Calculations on the (310) surface plane of Ga-1212 (GaCu2YSr2O7) (outermost layer Cu, subsurface Ga, from the bulk band edges) with DFT (r2SCAN) yield a valence band maximum below the vacuum level of 4.3 eV.
Calculations on interstitial Zr in c-Zr3N4 (I-43d) with r2SCAN with HSE06 band edges (remark: further charges may be stable) yield a zero-phonon line for hole capture in charge state +2 of 0.84 eV, a relaxation energy E_rel (hole capture, initial charge +2) of 0.34 eV, a mean energy of the phonons coupled to hole capture by a centre of charge +2 of 59 meV, a classical energy barrier for hole capture by multiphonon emission at charge +2 of 0.18 eV, a luminescence band maximum for radiative capture of a hole by the defect with charge +2 of 0.50 eV and a full width at half maximum of the emission band at room temperature for hole capture at charge +2 of 0.37 eV.